Formula; Space group; Case; Theory; Remark; Result
4H-SiC; P63mc; Al on Si's site next to B on Si's site, in its lowest form at each charge; HSE06; not checked against measurements; "(−/0) charge transition level above the VBM 0.45 eV; pressure derivative of the (0/-1) level position above the valence-band maximum 1 meV/GPa; d[EC − ε(0/-1)]/dP 1 meV/GPa"
ferroelectric orthorhombic HfO2; -; tungsten replacing hafnium (W_{Hf}), spin state with total moment 1 μB for defect charge -5 and 0 μB for defect charge -6; HSE06; "one charge is never the lowest (negative U); the same atoms are lower as another defect; an unsure charge correction; the host itself traps this carrier about as well"; "(6−/5−) charge transition level above the VBM 5.78 eV; (6−/5−) charge transition level below the CBM 0.31 eV"
MgZn7Se8; F-43m; C on Mg's site, an ordered alloy; DD-RSH-CAM; -; "(+/2+) charge transition level above the VBM 1.29 eV; (+/2+) charge transition level below the CBM 1.91 eV; (0/+) charge transition level above the VBM 1.99 eV; (0/+) charge transition level below the CBM 1.21 eV"
cristobalite-like GeSe2; I-42d; iron in an interstitial position (Fe_{i}); DD-RSH-CAM; "a lower state may be missing; less sure for a partly filled d or f shell; this method missed its lab check"; "(0/2+) charge transition level above the VBM 1.82 eV; (0/2+) charge transition level below the CBM 1.03 eV"
CaF2; Fm-3m; selenium replacing fluorine (Se_{F}); HSE06; "an unsure finite-size correction; the carriers may be the host's own; a charge may not be stable; the host's gap may be too narrow; not checked against measurements"; "(3+/5+) charge transition level above the VBM 1.56 eV; (3+/5+) charge transition level below the CBM 7.88 eV"
MgAl2O4 spinel; Fd-3m; vanadium (V, which isn't a vacancy) on Al's site; G0W0@r2SCAN + r2SCAN relaxation energies; "less sure for a partly filled d or f shell; the host's gap may be too narrow; not converged with the cell's size; not checked against measurements"; (+/2+) charge transition level above the VBM 2.01 eV
Ni_Mo–H_ad complex in free-standing monolayer 2H-MoS2; -; -; r2SCAN+rVV10+SOC; such values missed their lab check; "(0/+) charge transition level above the VBM 0.32 eV; (0/+) charge transition level below the CBM 1.41 eV; CTL (+1/0) w.r.t. vacuum -5.81 eV; (−/0) charge transition level above the VBM 1.19 eV; (−/0) charge transition level below the CBM 0.54 eV; CTL (0/-1) w.r.t. vacuum -4.94 eV"
MgZnO2; Pmc21; Nb on Zn's site, an ordered alloy; G0W0@r2SCAN + r2SCAN relaxation energies; "less sure for a partly filled d or f shell; an unsure finite-size correction; the host's gap may be too narrow; not converged with the cell's size; not checked against measurements"; (2+/3+) charge transition level above the VBM 2.86 eV
zinc-blende GaAs; -; gallium-boron pair (Ga_{As}–B_{Ga}), minimum-energy configuration at every charge state; DD-r2SCAN; the spin is unsure; "(−/0) charge transition level above the VBM 0.46 eV; pressure derivative of the (0/-1) level position above the valence-band maximum -27 meV/GPa; d[EC − ε(0/-1)]/dP 141 meV/GPa"
HfSiO4; I41/amd; Au on Si's site; r2SCAN with HSE06 band edges; "spin-orbit coupling matters here, and is left out; less sure for a partly filled d or f shell; the host's gap may be too narrow"; "(0/+) charge transition level above the VBM 1.47 eV; (0/+) charge transition level below the CBM 5.77 eV; (−/0) charge transition level above the VBM 2.30 eV; (−/0) charge transition level below the CBM 4.94 eV; (2−/−) charge transition level above the VBM 3.63 eV; (2−/−) charge transition level below the CBM 3.61 eV"
HfZrO4; P21; Ce on Hf's site, an ordered alloy; G0W0@r2SCAN + r2SCAN relaxation energies; "less sure for a partly filled d or f shell; the host's gap may be too narrow; not converged with the cell's size; not checked against measurements"; (−/0) charge transition level above the VBM 3.50 eV
GaAlSb2; P-4m2; chromium replacing gallium (Cr_{Ga}), ordered phase of the alloy; r2SCAN+rVV10 with HSE06 band edges; "spin-orbit coupling matters here, and is left out; less sure for a partly filled d or f shell; a charge may not be stable; this method missed its lab check"; "(2−/−) charge transition level above the VBM 1.09 eV; (2−/−) charge transition level below the CBM 0.00 eV"